Simulation summary

When amorphous Ti36Si54C10 (melt-quenched) is calculated with r2SCAN on PBEsol geometries (remark: some light atoms bonded to each other; a learned potential made the glass), the Ti share of the Fermi-level PDOS (approx.) is 83 %, the Si share of the Fermi-level PDOS (approx.) is 15 % and the C share of the Fermi-level PDOS (approx.) is 2 %.

We ran r2SCAN on PBEsol geometries on random substitution of ruthenium by arsenic in Ru [P6₃/mmc] (c = 12.0/100 per lattice site) and found that its approx. Ru share of PDOS(EF) is 98 % and its approx. As share of PDOS(EF) is 2 %.

We ran r2SCAN on PBEsol geometries on Ta₆₀N₁₅O₂₅ in amorphous form (formed by rapid cooling of the melt) (remark: a learned potential made the glass) and found that its Ta share of the Fermi-level PDOS (approx.) is 94 %, its N share of the Fermi-level PDOS (approx.) is 2 % and its O share of the Fermi-level PDOS (approx.) is 4 %.

When amorphous Ti54Al36N10 (melt-quenched) is calculated with r2SCAN on PBEsol geometries (remark: a learned potential made the glass), the Ti share of the Fermi-level PDOS (approx.) is 96 %, the Al share of the Fermi-level PDOS (approx.) is 3 % and the N share of the Fermi-level PDOS (approx.) is 1 %.

We ran r2SCAN on PBEsol geometries on Ti₆₀Al₁₅C₂₅ in amorphous form (formed by rapid cooling of the melt) (remark: some light atoms bonded to each other; a learned potential made the glass) and found that its Ti share of the Fermi-level PDOS (approx.) is 96 %, its Al share of the Fermi-level PDOS (approx.) is 1 % and its C share of the Fermi-level PDOS (approx.) is 3 %.